Calculated properties

Mg₂Pd₂Zn₃ (#12)
functional: r²SCAN
distance between nearest zinc atoms: 2.59 Å
dNN(Pd–Zn): 2.62 Å
distance between nearest magnesium atoms: 2.75 Å

Na₄FeAl₃O₈ (#1)
functional: r²SCAN+U
dNN(Al–O): 1.76 Å
dNN(Fe–O): 1.87 Å
dNN(Na–O): 2.25 Å